First-principles data

rhombohedral Na3In3OsO8 (#166) by r2SCAN shifted to the HSE06 gap => theoretical onset above band gap 0.23 eV, onset of direct absorption at 10 per μm 1.37 eV, direct absorption at 589 nm 0.00 per μm, efficiency of an ideal solar cell 0.5 μm thick by direct absorption 16.7 %
monoclinic Li2V18O39 (#12) by r2SCAN+U => magnetic moment 0.24 μB per atom
monoclinic VO2 (vanadium dioxide) (#14) by r2SCAN+U => elastic constant (C46) 1.1 GPa
trigonal TbFe3(BO3)4 (terbium iron borate) (#152) by r2SCAN+U => distance to the next valence band of its spin 0.00 eV
ordered inverse spinel Mg2MnO4 by r2SCAN+U => mean field temperature 43 K, Curie Weiss temperature 43 K, magnon bandwidth 14 meV, spin wave stiffness 0.42 meV Å², exchange stiffness 0.01 pJ/m
YAuO (P4/nmm) by r²SCAN => states at the Fermi level per eV per atom of its element (Y 4d) 0.036, states at the Fermi level per eV per atom of its element (Au 5d) 0.013, states at the Fermi level per eV per atom of its element (O 2p) 0.014
orthorhombic Sc3Hf4Zr (#25) by r²SCAN => absorption of a small sphere in water (400 to 700 nm) 14 μm²/μm³, absorption of a small sphere in water (700 to 1350 nm) 6.1 μm²/μm³
tetragonal AgAu2AlTe4 (#121) by r2SCAN+rVV10 => permittivity at 633 nm (ε1) 0.98, permittivity at 633 nm (ε2) 1.2
cubic NaHoPd6O8 (#200) by r²SCAN => electrons per atom (filled shells, Ho 5d) 1.3, band centre from the Fermi level (filled shells, Ho 5d) -4.96 eV, electrons per atom (filled shells, Pd 4d) 8.6, band centre from the Fermi level (filled shells, Pd 4d) -3.11 eV, electrons per atom (filled shells, O 2p) 4.9, band centre from the Fermi level (filled shells, O 2p) -4.98 eV
In3SiF7 (Cm) by r2SCAN+rVV10 => energy above hull 32 meV/atom, cohesive energy 4.31 eV/atom, density 4.58 g/cm³
TaNb5 (Cmmm) by r²SCAN => nearest neighbours (Nb–Nb) 2.83 Å, nearest neighbours (Ta–Nb) 2.87 Å
tetragonal CoRhP (#129) by r²SCAN => unscreened plasma energy of free electrons 2.56 eV, least unscreened plasma energy over polarisations 2.27 eV, lowest plasmon 22.00 eV, sunlight absorbed by an opaque piece 51 %, daylight through a 10 nm film 22 %, width of hyperbolic range 0.00 eV